{"compound": "SnZn₂Cd₂GeO₈", "space_group": "Pmm2, no. 25", "method": "GGA-PBEsol", "mean distance from Ge to its 6 nearest neighbours [Å]": 1.984}
{"compound": "Ni₂PdPtGe₄", "space_group": "Pm, no. 6", "method": "GGA-PBEsol", "mean distance from Ge to its 6 nearest neighbours [Å]": 2.491}